Q: What does HSE06@PBE give for AgInMo2O8 (space group I-4) (at 20 GPa)?
A: The calculated direct band gap is 2.063 eV.